First-principles data

Calculations on Ti2Sn in P63/mmc (-3% biaxial strain in the (0001) plane) with DFT (r2SCAN) yield a density of states within about 0.2 eV of the Fermi energy of 0.467 states/eV per atom, a strain energy Es of 34.91 meV per atom and a mean in-plane stress (negative in compression) of -10.94 GPa.

With r2SCAN+rVV10, we obtain for NbRuIrCo in Pmmm a density of states within about 0.2 eV of the Fermi energy of 0.769 states/eV per atom and an avg. Fermi velocity vF of 4.303 10⁵ m/s.

Calculations on Be2Pb2P3Sb in C2 (on the lattice of Be2Sn2P3Sb) with LAK yield a density of states within about 0.2 eV of the Fermi energy of 0.037 states/eV per atom.

With WC, we obtain for BaPtZn3 in I4mm a density of states within about 0.2 eV of the Fermi energy of 0.488 states/eV per atom.

With DFT-PBEsol, we obtain for YZn2Al2 in I4/mmm a density of states within about 0.2 eV of the Fermi energy of 0.263 states/eV per atom, a GH of 55.71 GPa, a polycrystalline Young's modulus (Hill) of 138.4 GPa, a stiffness matrix element C11 of 149.8 GPa, a stiffness matrix element C12 of 46.74 GPa and a stiffness matrix element C13 of 67.11 GPa.

With r2SCAN-L, we obtain for HfGaAl in P4/nmm a density of states within about 0.2 eV of the Fermi energy of 0.388 states/eV per atom.

Calculations on AgCuAl in P-6m2 with DFT (r2SCAN) yield a density of states within about 0.2 eV of the Fermi energy of 0.180 states/eV per atom and an avg. Fermi velocity vF of 12.44 10⁵ m/s.

With hybrid DFT (HSE06), we obtain for Hf2Ge in I4/mcm (-1% biaxial strain in the (001) plane) a density of states within about 0.2 eV of the Fermi energy of 0.358 states/eV per atom, a strain energy Es of 3.151 meV per atom and a mean in-plane stress (negative in compression) of -2.537 GPa.

With DFT (LDA), we obtain for Hf3CN2 in Immm (on the lattice of Ti3CN2) a density of states within about 0.2 eV of the Fermi energy of 0.219 states/eV per atom.

With DFT (r2SCAN), we obtain for CoPdNi4 in P3m1 (+1.2% uniaxial strain along [11-20]) a density of states within about 0.2 eV of the Fermi energy of 1.145 states/eV per atom, a degree of spin polarisation around EF of -73.10 %, a maximum atom-resolved spin moment of 2.022 Bohr magnetons, a strain energy Es of 1.238 meV per atom and a σ_uniaxial (tensile > 0) of 2.824 GPa.

Calculations on CuPdNi2Ge2 in P4mm with hybrid DFT (HSE06) yield a density of states within about 0.2 eV of the Fermi energy of 0.364 states/eV per atom.

With DFT-PBEsol, we obtain for WTaGe2Si2 in Cm a density of states within about 0.2 eV of the Fermi energy of 0.248 states/eV per atom, a GH of 155.1 GPa, a polycrystalline Young's modulus (Hill) of 366.9 GPa, an orientationally averaged unscreened plasma frequency of 4.270 eV, a direction-averaged ρλ of 17.95 10⁻¹⁶ Ω m² and a VRH Poisson's ratio of 0.183.

With rev-vdW-DF2, we obtain for Mo2TiSi3 in Amm2 (+1.5% uniaxial strain along [010], other dimensions held) a density of states within about 0.2 eV of the Fermi energy of 0.173 states/eV per atom, a strain energy Es of 3.380 meV per atom and a σ_uniaxial (tensile > 0) of 4.995 GPa.

With DFT (r2SCAN), we obtain for Ti2PdNi3Al2 in P-4m2 (+3% shear strain between [001] and [100]) a density of states within about 0.2 eV of the Fermi energy of 0.752 states/eV per atom, a strain energy Es of 2.448 meV per atom and a stress in shear of 2.321 GPa.

With DFT-PBEsol, we obtain for Pt2Mo-type MoNi2 in Immm a density of states within about 0.2 eV of the Fermi energy of 0.719 states/eV per atom, an avg. Fermi velocity vF of 3.822 10⁵ m/s, an orientationally averaged unscreened plasma frequency of 5.398 eV and a direction-averaged ρλ of 8.030 10⁻¹⁶ Ω m².

With r2SCAN+rVV10+SOC, we obtain for Pb3SiGe4 in Amm2 a density of states within about 0.2 eV of the Fermi energy of 0.119 states/eV per atom.